r²SCAN+rVV10 on rev-vdW-DF2 geometries predicts that an ordered monolayer of the amine C8H19N (R-NH2 → RNH2*, R = octyl) on uncoated NiAl(110) substrate (remark: not checked against measurements; a small difference, which magnifies errors) has a differential reaction energy per molecule from 3.46 to 4.33 molecules/nm² (negative = favorable) of -1.0 eV.
DFT-r2SCAN gives interstitial Ru in amorphous CaMgSi2O6 (charge state 0, averaged over the lowest-energy site in each cell) (remark: a learned potential made the glass) a QTAIM charge of Ru of 0.23 e and a net spin moment of 1 μ_B.
ωB97M-V//ωB97X-D3(BJ) predicts that the reactant complex of the gas-phase ligand exchange WO(CH3)3F + Al(CH3)3 → WO(CH3)4 + Al(CH3)2F (singlet) (remark: not checked against measurements) has a 298 K enthalpy referenced to the isolated reactants of -82.3 kJ/mol.
r²SCAN+rVV10 predicts that a free-standing Hf0.5Zr0.5O2 slab (parent phase: polar orthorhombic Pca21, orientation: (111), cation layers: 6) (polar axis c, Hf and Zr in alternate planes, with 1 × (OH⁻ added on the positive face and H⁺ added on the negative face), doped with 1 Ti for Hf per 45 Å² cell, dopants in the outermost cation layer at the polarization's positive face) (remark: not checked against measurements) has a layer-resolved mean bond-vector change on doping, cation layer 1 from the positive polar surface of 0.16 angstrom, a layer-resolved mean bond-vector change on doping, cation layer 2 from the positive polar surface of 0.03 angstrom, a layer-resolved mean bond-vector change on doping, cation layer 3 from the positive polar surface of 0.01 angstrom, a layer-resolved mean bond-vector change on doping, cation layer 4 from the positive polar surface of 0.00 angstrom, a layer-resolved mean bond-vector change on doping, cation layer 5 from the positive polar surface of 0.00 angstrom and a layer-resolved mean bond-vector change on doping, cation layer 6 from the positive polar surface of 0.00 angstrom.
DD-r²SCAN predicts that a rhenium-for-indium substitution (ReIn) in bixbyite diindium trioxide (In site surrounded by 6 O atoms averaging 2.19 Å away, m_tot(q = +3) = 1 μB, m_tot(q = +2) = 2 μB) (remark: such values missed their lab check) has a photon energy of vertical emission on electron capture at charge +3, if radiative of 0.56 eV and a vertical photoionization energy for electron emission from charge state +2 of 2.69 eV.
DFT-r2SCAN gives a Zn atom (neighbours O at 1.93, 2.04, 2.13 and 2.45 Å; H at 1.68 Å; nearest metal Ga at 2.86 Å; 1.68 Å from the defect) at interstitial H (charge -1; as H on metal; nearest metals Zn at 1.7 Å, Ga at 1.8 Å, Zn at 3.1 Å, Zn at 3.2 Å and Ga at 3.2 Å) in gallium zinc oxide (amorphous, 1 Ga per 1 Zn) (remark: such values missed their lab check; a learned potential made the glass; usually not the lowest form at this charge) a ⁶⁷Zn NMR quadrupolar coupling parameter C_Q of -22.0 MHz and an asymmetry parameter η of the electric field gradient tensor of 0.70.
DFT-r2SCAN gives Li and Ta co-doped wurtzite GaN (16.7% and 16.7% of cation sites, respectively) (stress-free, Ga32Li8Ta8N48 SQS supercell, one configuration) (remark: the same calculation in r2SCAN+rVV10 missed its lab check) a basal-plane high-frequency permittivity ε∞,11, 3 ∥ c of 6.18 and a high-frequency dielectric constant parallel to the c axis of 6.56.
DFT-r2SCAN gives an O atom (bonded to 2 In and 2 Zn; 2.80 Å from the defect) at interstitial H (charge -1; as H on metal; nearest metals In at 1.9 Å, In at 2.0 Å, Zn at 2.5 Å, Zn at 2.8 Å and In at 3.0 Å) in indium zinc oxide (amorphous, 2 In per 1 Zn) (remark: such values missed their lab check; a learned potential made the glass; usually not the lowest form at this charge) a ¹⁷O C_Q of 1.57 MHz and an asymmetry parameter η of the electric field gradient tensor of 0.82.
DFT-r2SCAN gives an O atom (bonded to 3 In at 2.05 to 2.19 Å) in amorphous In-Ga-Zn oxide (In:Ga:Zn = 10:1:1) (defect-free, quenched sample 6) (remark: such values missed their lab check; a learned potential made the glass) a ¹⁷O C_Q of 3.41 MHz and an asymmetry parameter η of the electric field gradient tensor of 0.60.
DFT-HSE06 predicts that the complex formed by a nitrogen-for-oxygen substitution and the hydrogen interstitial (N(O)–H(i)) in rhombohedral lanthanum aluminium oxide (lowest-energy structure taken separately for each charge) (remark: rough, as the host's stress is far from linear; the pair may not be bound; it may have changed its form; not checked against measurements) has a formation enthalpy change of the defect in charge state -2 with -2% equibiaxial strain in the (001) plane, Fermi energy at the valence-band edge of 263 meV and an E_form(ε = +1%) − E_form(ε = 0), uniaxial σ ∥ [100], q = -2, EF = EV, lowest-energy orientation of -134 meV.
DD-r²SCAN gives the complex formed by a gallium-for-aluminum substitution and an oxygen vacancy defect (GaAl–VO) in α-aluminum(III) oxide (space group R-3c) (overall spin moment 0 μB when the defect charge is 0, 1 μB when it is -1) (remark: such values missed their lab check) a photon energy of vertical emission on electron capture at charge 0, if radiative of 0.25 eV, a vertical photoionization energy for electron emission from charge state -1 of 3.63 eV, a vertical luminescence energy for valence-band hole capture, initial defect charge -1 of 6.52 eV and a vertical absorption energy for exciting a valence band electron to the defect at charge 0 of 9.90 eV.
r²SCAN+rVV10 predicts that the CoSi2(001)/Pca2_1-Hf0.5Zr0.5O2(001)/CoSi2(001) junction in short circuit with Si termination of both electrodes (8 cation planes thick, ordered alloy, fluorite-type CoSi2 strained to fit the film, abrupt single-domain model, polarization counted from cubic fluorite, with 1/2 O added and 1/2 H added for each outermost cation at its top interface, polarized away from the top interface) (remark: the same calculation in HSE06 missed its lab check; the electrode is strained by up to 5.1%; an electrode reconstructed) has an n-type Schottky barrier with polarisation pointing away from the interface of 2.43 eV, a φBn at the interface where P points from the film into the electrode of 1.59 eV, a Φp (P pointing away from the interface) of 2.15 eV and a hole SBH at the interface on the head side of the polarization vector of 2.99 eV.
DFT-HSE06 gives a rhenium-for-aluminum substitution (ReAl) in zinc-blende aluminum monophosphide (remark: a charge may not be stable) a lower limit of the stable charge states of -1 e.
LAK with a full core hole on r²SCAN geometries predicts that an O atom (of a hydroxyl; neighbours Zn at 2.08 Å (which has 4 O), In at 2.15 Å (6 O), In at 2.32 Å (6 O); H at 0.999 Å; 1.0 Å from the defect) at interstitial H (charge +1; as a hydroxyl; nearest metals In at 2.5 Å, Zn at 2.5 Å, Zn at 2.8 Å, In at 2.9 Å and In at 3.0 Å) in amorphous multicomponent oxide with In, Ga and Zn cations in a mole ratio of 3:2:1 (spectrum broadened by 1 eV, photon energies calibrated using the experimental ZnO peak) (remark: such values missed their lab check; a learned potential made the glass) has an oxygen K-edge photoabsorption onset (defined by σ reaching 0.25 Mb) of 533.00 eV, a centroid energy of the O K-edge absorption spectrum between 528 and 548 eV of 539.56 eV, an energy position of peak 1 of 3 in the O K-edge X-ray absorption near-edge structure of 534.5 eV, an energy of the 2nd of 3 peaks in the O K-edge XANES of 539.3 eV and an O K-edge absorption peak energy (3rd of 3 peaks) of 545.3 eV.
DFT-PBEsol gives the band of the antisymmetric Ru-C stretch of C bonded to O and Ru (one mode per cell) at the reacting site after the step O-Ru(C5H5)(CO)2* + H2O → O-Ru(OH)(CO)2* + CpH (earlier: RuCpEt(CO)2 binds at O-H and loses Et as C2H6) on alpha-cristobalite SiO2 (101) surface carrying 4.9 × 10¹⁴ single silanols/cm² (1.6 nm² supercell) (remark: the product may have lower forms) an average bond length for the stretching mode of 1.819 angstrom.
HSE06 on r²SCAN geometries predicts that a Ga atom (bonded to 4 O; 3.41 Å from the defect) at an O vacancy (charge 0; the missing O was bonded to 2 Ga and 1 Zn; nearest metals Ga at 1.5 Å, Ga at 1.5 Å, Zn at 2.1 Å, Zn at 3.0 Å and Zn at 3.4 Å) in gallium zinc oxide (amorphous, 1 Ga per 5 Zn) (remark: such values missed their lab check; a learned potential made the glass; the sign means little, as η is near 1) has a ⁷¹Ga NMR quadrupolar coupling parameter C_Q of -21.4 MHz.
DFT-r2SCAN gives the 10 O atoms (those within 4 Å of the defect) at an O vacancy (charge +2; the missing O was bonded to 3 In and 1 Zn; nearest metals Zn at 2.4 Å, In at 2.4 Å, In at 2.5 Å, In at 2.7 Å and In at 2.9 Å) in amorphous multicomponent oxide with In, Ga and Zn cations in a mole ratio of 1:3:6 (remark: not checked against measurements; a learned potential made the glass; includes a lasting rearrangement of the glass; without the cell's charged background, about 0.2 eV higher per unit of positive charge) an average initial-state O 1s BE shift vs. the same atoms in the defect-free cell of 0.04 eV.
DFT-PBEsol predicts that randomly distributed Zr_Mo substitutional defects in molybdenum (space group Im-3m) (3.0 defects per 100 lattice sites) has a mass per unit volume of 10.4 g/cm³ and a (V − V_perfect)/V_perfect at equal number of lattice sites (uncertainty ≥ 0.5 pp) of 0.9 %.
optB88-vdW//rev-vdW-DF2 gives CCHCHCHCO(ads) → CCHCHCHC(ads) + O(ads) on the Ir(100) surface (remark: the same calculation in rev-vdW-DF2 missed its lab check) an activation barrier relative to the adsorbed reactant of 0.58 eV.
r²SCAN+rVV10//rev-vdW-DF2 gives Ta(CH3)3(NH2)Cl2_ad + H_ad → Ta(CH3)2(NH2)Cl2_ad + CH4_ad on TaN(10-11) (ε phase, N-terminated) (remark: the same calculation in rev-vdW-DF2 missed its lab check; a bond is so stretched that an adsorbate may be little more than its pieces; a pose with a barely broken bond is lower; the barrier may be far too high, as the path may not begin at the reactant's lowest pose; the path may not begin at the reactant's pose; no saddle, as the path falls straight to the products) a forward barrier on the proposed reaction coordinate, measured from the reactants adsorbed apart from each other of 1.37 eV.
HISS gives a vanadium-for-hafnium substitution in hafnon (hafnium(IV) silicate) (overall spin moment 1 μB when the defect charge is 0, 2 μB when it is -1) (remark: such values missed their lab check) a photon energy of vertical emission on electron capture at charge 0, if radiative of 4.16 eV, a vertical photoionization energy for electron emission from charge state -1 of 6.78 eV, a vertical luminescence energy for valence-band hole capture, initial defect charge -1 of 1.43 eV and a vertical absorption energy for exciting a valence band electron to the defect at charge 0 of 4.05 eV.
harmonic transition-state theory on RPBE//rev-vdW-DF2 predicts that the reaction NH2* + O* → NH* + OH* on Al-terminated D023-ZrAl3(110) has a log10(kf/s⁻¹) at 200 °C, per site at unit coverages of -1.0, a log10(kf/s⁻¹) at 300 °C, per site at unit coverages of 1.5, a log10(kf/s⁻¹) at 400 °C, per site at unit coverages of 3.2 and a common logarithm of the rate constant of the back reaction in s⁻¹ per site, at 300 °C and unit coverages of 6.6.
r²SCAN ΔSCF gives the complex formed by an aluminum-for-silicon substitution and an arsenic-for-silicon substitution (AlSi–AsSi) in 4H-carborundum (4H polytype, charge 0, on the Si site with 4 C at 1.89 to 1.90 Å and the Si site with 4 C at 1.88 to 1.89 Å, atom: C with 2 Si at 1.87 Å, 1 As at 1.89 Å and 1 Al at 1.99 Å, 1.9 Å from the defect) (remark: such values missed their lab check) a ΔEB(C 1s) relative to the same site in the perfect lattice of 0.10 eV, a C 1s core-level binding energy shift relative to the average over C sites in the perfect crystal of 0.13 eV, an initial-state component of the carbon 1s XPS chemical shift, referenced to the same crystallographic site in the defect-free host of 0.18 eV and a ΔEB(C 1s) due to final-state effects (vs. the same site in the pristine host) of -0.08 eV.
HSE06 on r²SCAN geometries predicts that an O atom (bonded to 2 Ga and 1 Zn; 3.11 Å from the defect) at an O vacancy (charge +2; the missing O was bonded to 3 Ga; nearest metals Ga at 1.8 Å, Ga at 1.9 Å, Ga at 2.6 Å, Ga at 3.2 Å and Ga at 3.3 Å) in amorphous Ga-Zn oxide (Ga:Zn = 5:1) (remark: such values missed their lab check; a learned potential made the glass; includes a lasting rearrangement of the glass) has a ¹⁷O C_Q of 5.36 MHz.